Task: estimate the r2SCAN result for P42/nmc tetragonal ZrO2, Ba on 3.12% of cation sites, compensating O vacancies on 1.56% of O sites (on a (111) polar-phase template at -1% epitaxial strain, in its own energetically favored orientation, one Zr31BaO63 quasirandom configuration) (remark: the same calculation in r2SCAN+rVV10 missed its lab check).
Answer: energy relative to the polar orthorhombic Pca2_1 film 19.5 meV per formula unit